Simulation summary

When Ba3As2S8 (P-3m1) is calculated with G0W0@r²SCAN (with r²SCAN's spin-orbit coupling added), the smallest direct bandgap in single-shot GW (G₀W₀) with spin–orbit effects is 2.82 eV and the calculated G₀W₀+SOC gap difference Eg(direct) − Eg(fundamental) is 0.02 eV.

When Mg2FeO4 (C2/m) is calculated with r²SCAN+U, the magnetic moment per atom is 0.0 μ_B/atom.

When Tl3CuF6 (C2/m) is calculated with DFT-r2SCAN, the ρ is 7.63 g/cc, the energy relative to competing phases is 54 meV/atom and the E_coh per atom is 3.43 eV per atom.

When YbMgGe (Pnma) is calculated with DFT-r2SCAN, the shear modulus μ is 42 GPa and the elastic modulus is 101 GPa.

When Ho3Mg3RhGa2H (Amm2) is calculated with DFT-r2SCAN (remark: 4f levels left out), the calculated band-gap energy is 0.0 eV.

We ran DFT-r2SCAN on Ra2SrTeO6 (Fm-3m) and found that its calculated band-gap energy is 4.0 eV.

We ran r²SCAN+rVV10 on tin diselenide (R-3m) and found that its shear modulus μ is 18 GPa and its elastic modulus is 46 GPa.

We ran r²SCAN+rVV10 on rubidium diuranate (P2_1/m) and found that its calculated band-gap energy is 2.0 eV.